Computed values

formula & symmetry & method & result \\
\hline
trigonal Ba1 F6 Hg2 & P$\bar{3}$1m & r2SCAN & electrons per atom (filled shells, Ba 5p) 5.9; band centre from the valence band top (filled shells, Ba 5p) -9.45 eV; electrons per atom (filled shells, Hg 5d) 9.9; band centre from the valence band top (filled shells, Hg 5d) -3.59 eV; electrons per atom (filled shells, F 2p) 5.8; band centre from the valence band top (filled shells, F 2p) -2.14 eV \\
orthorhombic B1 Pd1 Rh1 & Fdd2 & r2SCAN & mean Bader basin volume (Rh) 14.3 Å³; mean Bader basin volume (Pd) 15.1 Å³; mean Bader basin volume (B) 6.8 Å³ \\
rhombohedral silver tantalate & R3c & r2SCAN & bulk modulus 182 GPa \\
monoclinic Hf1 Sc2 Zr6 & C2/m & r2SCAN & mean Bader basin volume (Sc) 14.1 Å³; mean Bader basin volume (Hf) 28.4 Å³; mean Bader basin volume (Zr) 25.7 Å³ \\